DFT results

Formula, Symmetry, Case, Functional, Remark, Result, measured
InRhFeHf, "P42/mmc, No. 131", -, SOGGA, -, theoretical electronic band gap 0.0 eV, -
TiTe3 (titanium tritelluride), "P4/mmm, No. 123", (110)-plane biaxial strain: -1%, PBEsol, -, magnetic moment per atom 0.5 Bohr magnetons per atom, -
Ga2Sr3As4, "C2/c, No. 15", (100)-plane biaxial strain: +1.6%, PBEsol, -, electron effective mass 0.31 m_e, -
hexagonal tungstia, "P6/mmm, No. 191", (11-20)-plane biaxial strain: +2%, PET-OMat-S (machine-learned potential), -, strain energy 17.04 meV per atom; average in-plane stress (tensile positive) 8.443 GPa, -
NiLaMg, "C2/m, No. 12", at a pressure of 2 GPa, r²SCAN, -, theoretical electronic band gap 0.0 eV, -
Ga2ScYO6, "P-3, No. 147", -, r²SCAN, -, lattice parameter a 5.877 angstrom; c-axis lattice parameter 11.65 angstrom; density ρ 5.281 g/cm³; mean nearest-neighbour (NN) spacing 1.983 angstrom, -
SnGa2BaO6, "P4/mmm, No. 123", -, LDA, -, density of states within about 0.2 eV of the Fermi energy 0.390 states/eV per atom, -
Sn3GaIn2Ag2, "C222, No. 21", (100)-plane biaxial strain: +2%, PBEsol, -, volume per atom 23 A^3/atom, -
palmierite-type strontium orthovanadate, -, uniaxial [1-100] strain of +0.75%, r²SCAN, -, "strain energy 0.182 meV per atom; σ (uniaxial, tension positive) 0.701 GPa", -
BiIn5Pd2Ni2, "P3m1, No. 156", -, SevenNet-l3i5 (machine-learned potential), -, minimum optical phonon frequency ω_min at the Γ point (imaginary modes negative) 33.43 cm⁻¹, -
NbHfS3Te, "P3m1, No. 156", -, MS-PBEl, doubtful, density of states within about 0.2 eV of the Fermi energy 0.527 states/eV per atom, -
Zn3Hg2MgTe6, "Pmm2, No. 25", at a pressure of 3 GPa, GLLB-SC, -, electron effective mass 0.09 m_e, -
Mg4BC, "P-3m1, No. 164", "ordering with P-3m1 symmetry, 100% of pairs unlike", HSE06, -, theoretical electronic band gap 0.0 eV, -
Cu3N (tricopper nitride), "Pm-3m, No. 221", (110)-plane biaxial strain: +1.6%, LC-ωPBE, -, theoretical electronic band gap 4.8 eV, unstrained Cu3N (Pm-3m): band gap 1.75 eV
C14H16N2S6, P-1, at 4 GPa, LDA, -, theoretical electronic band gap 0.9 eV, -
HgCaAs, "P63/mmc, No. 194", -, PBEsol, -, density ρ 7.384 g/cm³; mean nearest-neighbour (NN) spacing 2.935 angstrom; lattice parameter a 4.775 angstrom; c-axis lattice parameter 7.189 angstrom; Hg-site bond length averaged over the 3 nearest neighbours 2.757 angstrom, -
Co5Cr, "Amm2, No. 38", -, PBEsol+DMFT, -, largest paramagnetic-state d-shell local moment at long times 0.439 μB; maximum equal-time d-shell moment 2.046 μB; quasiparticle mass enhancement 1.676, -
Zn3Pt2Ce, "P6/mmm, No. 191", (0001)-plane biaxial strain: -3%, r²SCAN, -, magnetic moment per atom 0.1 Bohr magnetons per atom, -
Ti7Bi, I4/mmm, "+3% biaxial strain in the (110) plane, other dimensions held", MACE-MPA-0 (machine-learned potential), -, strain energy 24.95 meV per atom; average in-plane stress (tensile positive) 6.812 GPa, -
SrO, Pm-3m, at 5 GPa, rSCAN, -, electron effective mass 0.50 m_e, "SrO (Fm-3m) at ambient pressure: electron mass 0.77 m_e (polaron, Hall mobility)"
Al4Au3AgO8, "Imm2, No. 44", -, r²SCAN, -, heat of formation -2.2 eV/atom, -
CSe2 (carbon diselenide), "Pnma, No. 62", at a pressure of 2 GPa, HSE06+D3, -, lattice parameter a 8.549 angstrom; b-axis lattice constant 6.442 angstrom; c-axis lattice parameter 5.629 angstrom; density ρ 3.642 g/cm³; mean nearest-neighbour (NN) spacing 1.686 angstrom; d_min(C–first shell) 1.686 angstrom, -
CuHg2AlSe4, Cm, -, SG4, -, theoretical electronic band gap 0.0 eV, -
Fe7Co, I4/mmm, -, PBEsol, -, volume per atom 11 A^3/atom, -